{"compound": "Mn3O25P6Si2(0001) surface", "space_group": "R-3c", "system": "on: anion", "method": "r2SCAN+U", "E_ads(H) on an anion [eV]": -3.35}
{"compound": "magnesium scandium nitride Mg3ScN3", "space_group": "R-3", "method": "HSE06", "calculated smallest valence-to-conduction band separation at the same k-point [eV]": 3.21}
{"compound": "silver magnesium aluminum telluride AgMg2AlTe4", "space_group": "I-42m", "method": "HSE06", "calculated smallest valence-to-conduction band separation at the same k-point [eV]": 2.68, "bandgap calculated with spin–orbit coupling (SOC) [eV]": 2.45}
{"compound": "Pd5Au3InSn", "space_group": "C2/m", "method": "r²SCAN", "mean atomic volume [Å³ per atom]": 16.6}
{"compound": "Ag-Bi compound AgBi3", "space_group": "Imm2", "system": "(101) facet", "method": "r2SCAN+rVV10", "remark": "perhaps lowered by a distortion", "surface energy γ [J/m²]": 0.50}
{"compound": "calcium scandium oxide CaSc2O4", "space_group": "Fd-3m", "method": "PBEsol", "mass density [g cm⁻³]": 3.51, "energy above the convex hull of competing phases [meV per atom]": 20, "experiment": "CaSc2O4 (Pnma): density 3.89 g/cm³"}
{"compound": "AsCTh2", "space_group": "Fd-3m", "method": "r2SCAN+rVV10", "shear modulus G [GPa]": 70, "E [GPa]": 177}
{"compound": "Ag3Hg(AsO4)Te", "space_group": "P213", "method": "r²SCAN", "bulk modulus B0 [GPa]": 48}
{"compound": "Mg-V-Cu compound MgV6Cu7", "space_group": "C2/m", "system": "(001) facet", "method": "RPBE", "remark": "on (001), C next to Cu, O to Cu and Mg", "dissociative adsorption barrier of gas-phase CO2 (RPBE) [eV]": 0.67, "dissociation barrier of adsorbed CO2 (RPBE) [eV]": 0.93, "RPBE transition-state energy for CO2 dissociation [eV]": 0.67, "RPBE dissociative adsorption energy of CO2 (adjacent fragments) [eV]": 0.32}
{"compound": "AlVO4", "space_group": "I-43d", "system": "face: (1 1 0)", "method": "r²SCAN", "(110) surface energy (lowest-energy termination) [J/m²]": 0.90}
{"compound": "cesium molybdenum oxide Cs2Mo3O10", "space_group": "C2/c", "method": "an optimally tuned hybrid (PBE-based, with a spin-orbit correction)", "calculated difference between the minimum direct gap and the fundamental gap with the optimally tuned hybrid functional [eV]": 0.07}
{"compound": "CsRu3Sc3SnY", "space_group": "I-4m2", "method": "r²SCAN", "mass density [g cm⁻³]": 6.04, "energy above the convex hull of competing phases [meV per atom]": 133, "cohesive energy [eV atom⁻¹]": 4.78, "electronic density of states at the Fermi level N(EF) [per eV per atom]": 0.68}